Simulation summary

A neutral H interstitial in TaMoC2 (P-6m2) (36-atom cell) was studied in DFT (PBE), where its density of states within about 0.4 eV of the Fermi level equals 0.460 states/eV per atom.
Ge(Al) (site 2 of 2) in ScGaAl2O6 (R3) (substitution level 1/8) was studied in AM05, where its calculated widest gap near the Fermi level equals 3.086 eV and its calculated gap between filled and empty levels equals 0.000 eV.